DFT results

We ran LAK on r2SCAN geometries on Fd-3m Si_(1−x)B_x with x = 0.781% (3.9×10²⁰ substitutional B atoms per cm³) (periodic dopants in charge state q = 0, undoped lattice parameters from r2SCAN, w/o SOC) (remark: not checked against measurements) and found that its Fermi level position below the valence band maximum is 0.162 eV and its E_CBM − E_F is 1.287 eV.